## trigonal WSnS2Se2 [P3m1], vanadium-for-tungsten substitution, 1 out of 4
PBE+D3(BJ) results
density of states N(E) averaged over approximately E_F ± 0.4 eV: 0.279 states/eV per atom

## BaSrCd2 [Fm-3m]
DFT-PBE results
density of states N(E) averaged over approximately E_F ± 0.4 eV: 0.814 states/eV per atom
shear modulus (VRH average): 13.41 GPa
Young's modulus (Voigt–Reuss–Hill average): 33.44 GPa
frequency of the highest optical mode at Γ in the computed cell: 94.58 cm⁻¹
polarization-averaged intraband plasma energy: 3.860 eV
direction-averaged resistivity scaling figure of merit (ρ_0λ): 18.82 10⁻¹⁶ Ω m²

## trigonal PbGe7 [P3m1]
GFN1-xTB (tight binding) results
density of states N(E) averaged over approximately E_F ± 0.4 eV: 0.137 states/eV per atom

## Zr2Fe [I4/mcm]
DFT-PBEsol results
density of states N(E) averaged over approximately E_F ± 0.4 eV: 1.092 states/eV per atom

## orthorhombic Nb3WSi8 [Immm], neutral niobium monovacancy (site 2 of 2), cell size N_atoms = 36
DFT-r2SCAN results
density of states N(E) averaged over approximately E_F ± 0.4 eV: 0.369 states/eV per atom

## hexagonal Fe2As [P-62m]
DFT-PBEsol results
density of states N(E) averaged over approximately E_F ± 0.4 eV: 1.057 states/eV per atom
spin polarization near the Fermi level: -63.46 %
maximum local spin moment: 2.282 μB
observed: Fe2As (Cu2Sb type, P4/nmm): ordered moment 2.05 μB (for Fe, site M(II))

## alpha-SnO [P4/nmm], neutral O vacancy, under -0.75% of biaxial strain in the (001) plane, 32-atom cell
rVV10 results
density of states N(E) averaged over approximately E_F ± 0.4 eV: 0.057 states/eV per atom

## trigonal Nb3C2I [P-3m1], neutral boron interstitial, cell size N_atoms = 24
DFT (LDA) results
density of states N(E) averaged over approximately E_F ± 0.4 eV: 0.418 states/eV per atom

## Nb4AlTe8 [F-43m]
RPBE results
remark: doubtful
density of states N(E) averaged over approximately E_F ± 0.4 eV: 0.566 states/eV per atom

## C15 YAl2, neutral yttrium on the aluminum site, cell size N_atoms = 24
DFT-PBEsol results
density of states N(E) averaged over approximately E_F ± 0.4 eV: 0.569 states/eV per atom

## monoclinic ordered TiSi0.5Ge0.5 [C2/m], indium-for-silicon substitution, doped with 14.3% indium
DFT-r2SCAN results
density of states N(E) averaged over approximately E_F ± 0.4 eV: 0.585 states/eV per atom

## trigonal AuCuSn2 [P3m1]
DFT-PBE results
density of states N(E) averaged over approximately E_F ± 0.4 eV: 0.351 states/eV per atom

## trigonal NbSiC2 [P3m1], gallium-for-silicon substitution (site 2 of 4), doped with 25% gallium
DFT-PBEsol results
remark: doubtful: the average over energy may be far from the value at the Fermi level itself, and can even change the other way
density of states N(E) averaged over approximately E_F ± 0.4 eV: 0.240 states/eV per atom

## monoclinic ordered NbAs0.25P0.75 [C2], silicon-for-phosphorus substitution (site 1 of 2), doped with 16.7% silicon
rSCAN results
remark: doubtful: the average over energy may be far from the value at the Fermi level itself, and can even change the other way
density of states N(E) averaged over approximately E_F ± 0.4 eV: 0.347 states/eV per atom

## hexagonal MnTe [P63/mmc], (11-20) surface, slab thickness = 8.1 Å
DFT (LDA) results
remark: doubtful
density of states N(E) averaged over approximately E_F ± 0.4 eV: 1.198 states/eV per atom

## tetragonal CoNiSi4 [P4/mmm]
DFT (LDA) results
density of states N(E) averaged over approximately E_F ± 0.4 eV: 0.194 states/eV per atom